Calculated properties

| Compound | Case | Method | Remark | Core-level C 1s binding energy (from the vacuum level of the adsorbate-free surface, calibrated to one measured line) [eV] |
|---|---|---|---|---|
| a-SiO2 with CH3 bonded to surface Si at 4.1 groups/nm² | C atom (in C2H6Al; bonded to 3 H and Al; one of 2 alike) of reacted AlMe3 (split into C2H6Al (on O) and CH3 (on Si)), coverage 0.69 per nm² | r²SCAN ΔSCF on r²SCAN+rVV10 geometries | its lab check passed, but had no case like this; one small patch, and a learned potential made the glass; other products may be lower | 288.96 |